First-principles data

- amorphous In-Ga-Zn-O (In:Ga:Zn = 1:1:2), Zn atom (bonded to 4 O; 3.87 Å from the defect) at interstitial H (charge +1; as a hydroxyl; nearest metals In at 2.7 Å, In at 2.8 Å, Zn at 2.9 Å, Zn at 2.9 Å and Ga at 3.1 Å): r²SCAN (remark: not checked against measurements; a learned potential made the glass; without the cell's charged background, about 0.2 eV higher per unit of positive charge; with the core hole its sign may differ) initial-state contribution to the Zn 1s binding energy shift from the average over Zn atoms in the defect-free film 0.08 eV, initial-state Zn 1s core-level shift (CLS) from the same atom's binding energy in the pristine structure -0.02 eV